Compound, Space group, Case, Theory, Remark, Result
PbMoSe3Te, No. 6, -, rev-vdW-DF2, -, electronic DOS in a window of about ±0.2 eV centered on the Fermi energy 0.670 states/eV per atom
Sr2Cu2HgO2Se2, No. 139, -, DFT (LDA), -, electronic DOS in a window of about ±0.2 eV centered on the Fermi energy 0.049 states/eV per atom
IrCo4Ag3, P3m1, -, TASK, -, electronic DOS in a window of about ±0.2 eV centered on the Fermi energy 0.655 states/eV per atom; electron spin polarization in an energy window around EF -55.27 %; highest spin moment of any atom 2.022 μ_B
Y3Ir, No. 63, -, LDA (VWN), -, electronic DOS in a window of about ±0.2 eV centered on the Fermi energy 1.215 states/eV per atom
CmPt2, No. 227, -0.5% uniaxial strain along [111], hybrid DFT (HSE06), -, electronic DOS in a window of about ±0.2 eV centered on the Fermi energy 0.310 states/eV per atom; electron spin polarization in an energy window around EF 27.80 %; highest spin moment of any atom 6.927 μ_B
CaSnS3, No. 221, at 12 GPa, DFT (LDA), -, electronic DOS in a window of about ±0.2 eV centered on the Fermi energy 0.318 states/eV per atom; Voigt–Reuss–Hill shear modulus 38.53 GPa; VRH-averaged elastic modulus E 104.5 GPa; C11 244.9 GPa; C12 59.91 GPa; C44 19.43 GPa
Sc4PtCo2Ga, No. 166, -, PBEsol+SOC, -, electronic DOS in a window of about ±0.2 eV centered on the Fermi energy 0.496 states/eV per atom; highest spin moment of any atom 0.977 μ_B; maximum magnitude of the site-projected orbital moment 0.051 μ_B
BaYCu2Sn2, No. 164, on the lattice of BaYCu2Pb2, vdW-DF-cx, -, electronic DOS in a window of about ±0.2 eV centered on the Fermi energy 0.447 states/eV per atom
La2YO2, I4/mmm, +3.6% uniaxial strain along [100], DFT-PBEsol, -, "electronic DOS in a window of about ±0.2 eV centered on the Fermi energy 1.529 states/eV per atom; strain energy per atom 8.105 meV per atom; σ (uniaxial, tension positive) 2.447 GPa"
antimony phosphide, No. 12, at 0.5 GPa, hybrid DFT (HSE06), -, electronic DOS in a window of about ±0.2 eV centered on the Fermi energy 0.168 states/eV per atom; average electron speed at the Fermi level 14.16 10⁵ m/s
Ge6Si3C, No. 160, -, TPSS, -, electronic DOS in a window of about ±0.2 eV centered on the Fermi energy 0.056 states/eV per atom
NbNi7, No. 225, -, OFR2, -, electronic DOS in a window of about ±0.2 eV centered on the Fermi energy 1.132 states/eV per atom; electron spin polarization in an energy window around EF -43.01 %; highest spin moment of any atom 0.712 μ_B
V3Pd2Pt, P4/mmm, -, DFT-PBEsol, -, electronic DOS in a window of about ±0.2 eV centered on the Fermi energy 0.850 states/eV per atom
PS2, No. 164, -, LDA (VWN), -, electronic DOS in a window of about ±0.2 eV centered on the Fermi energy 0.353 states/eV per atom; average electron speed at the Fermi level 6.138 10⁵ m/s
1T-PtSe2, P-3m1, -1% uniaxial strain along [11-20], r²SCAN+D3(BJ), -, "electronic DOS in a window of about ±0.2 eV centered on the Fermi energy 0.134 states/eV per atom; strain energy per atom 0.774 meV per atom; σ (uniaxial, tension positive) -1.255 GPa"
Sr3Ni2O5, No. 65, -, DFT (r2SCAN), -, electronic DOS in a window of about ±0.2 eV centered on the Fermi energy 0.395 states/eV per atom; highest spin moment of any atom 0.047 μ_B
V3Fe, No. 223, -, BEEF-vdW, -, electronic DOS in a window of about ±0.2 eV centered on the Fermi energy 0.851 states/eV per atom
AlCoNi2C, No. 123, -, DFT-PBEsol, -, electronic DOS in a window of about ±0.2 eV centered on the Fermi energy 0.645 states/eV per atom; electron spin polarization in an energy window around EF -14.71 %; Voigt–Reuss–Hill shear modulus 86.81 GPa; VRH-averaged elastic modulus E 231.4 GPa; C11 420.2 GPa; C12 137.1 GPa
Co2AlSi2, No. 164, -2% biaxial strain in the (0001) plane, revTPSS, -, electronic DOS in a window of about ±0.2 eV centered on the Fermi energy 0.270 states/eV per atom
Zr2VAg, No. 123, -, DFT-PBEsol, -, electronic DOS in a window of about ±0.2 eV centered on the Fermi energy 1.111 states/eV per atom; average electron speed at the Fermi level 2.844 10⁵ m/s
ordered ZnGa1.5Al0.5In, No. 71, -, hybrid DFT (HSE06), -, electronic DOS in a window of about ±0.2 eV centered on the Fermi energy 0.282 states/eV per atom
Ag5Au2, No. 139, -, r²SCAN+D3(BJ), "doubtful: the k-mesh, or the interpolation on it, may be too coarse", electronic DOS in a window of about ±0.2 eV centered on the Fermi energy 0.221 states/eV per atom
W6PtRh, No. 123, +2% uniaxial strain along [001], DFT (r2SCAN), -, "electronic DOS in a window of about ±0.2 eV centered on the Fermi energy 0.843 states/eV per atom; strain energy per atom 3.145 meV per atom; σ (uniaxial, tension positive) 3.514 GPa"
CoRu2Au, P4/mmm, -, r²SCAN+rVV10, -, electronic DOS in a window of about ±0.2 eV centered on the Fermi energy 0.956 states/eV per atom; average electron speed at the Fermi level 3.620 10⁵ m/s; electron spin polarization in an energy window around EF 9.04 %; highest spin moment of any atom 1.991 μ_B
NbRu2Al, No. 123, -1.5% biaxial strain in the (100) plane, DFT (r2SCAN), -, electronic DOS in a window of about ±0.2 eV centered on the Fermi energy 0.285 states/eV per atom; average electron speed at the Fermi level 4.609 10⁵ m/s; strain energy per atom 10.08 meV per atom; mean in-plane stress (negative in compression) -7.187 GPa
Ba3NaMg4, No. 123, on the lattice of Ba3SrMg4, DFT (r2SCAN), -, electronic DOS in a window of about ±0.2 eV centered on the Fermi energy 0.883 states/eV per atom
CaAuAs, No. 189, -, DFT (r2SCAN), doubtful, electronic DOS in a window of about ±0.2 eV centered on the Fermi energy 0.090 states/eV per atom; energy per atom referenced to the P-6m2 structure 31.50 meV per atom
In2PbFeCl6, R-3, -0.8% uniaxial strain along [11-20], DFT-PBEsol, doubtful, electronic DOS in a window of about ±0.2 eV centered on the Fermi energy 0.762 states/eV per atom
Sn2ZrSe5Te, P3m1, on the lattice of Sn2TiSe5Te, hybrid DFT (HSE06), -, electronic DOS in a window of about ±0.2 eV centered on the Fermi energy 0.112 states/eV per atom
Nb6FeSn2, No. 189, -, DFT (r2SCAN), -, electronic DOS in a window of about ±0.2 eV centered on the Fermi energy 0.704 states/eV per atom
V5CuCo4, No. 123, -, r²SCAN-L, -, electronic DOS in a window of about ±0.2 eV centered on the Fermi energy 1.137 states/eV per atom
SrBaTiVO6, No. 216, on the lattice of SrBaZrVO6, DFT (LDA), -, electronic DOS in a window of about ±0.2 eV centered on the Fermi energy 0.352 states/eV per atom; electron spin polarization in an energy window around EF 46.47 %; highest spin moment of any atom 0.648 μ_B